First-principles data

GaIr<sub>2</sub>LaGe (space group No. 129), (100) slab, 12.6 Å slab
functional: MS-PBEl
remark: doubtful: it includes the strain energy of another functional's geometry
E<sub>surf</sub>: 1.39 J m⁻²

Mn<sub>6</sub>V<sub>5</sub>Ge (space group No. 65), (010) slab, 12.0 Å slab
functional: BEEF-vdW
remark: doubtful: the result may owe much to the strain of another method's geometry
total magnetic moment per atom: 0.44 μB per atom

rutile GeO2 (space group P42/mnm), B substituting for Ge, 25% B
functional: r²SCAN+SOC
net spin magnetisation per cell: 0.997 μB
highest spin moment of any atom: 0.304 μB
maximum absolute site-resolved orbital moment m<sub>orb</sub>: 0.002 μB

Co<sub>2</sub>WNb<sub>2</sub>Ti (space group No. 107)
functional: HSE06
calculated energy gap: 0.00 eV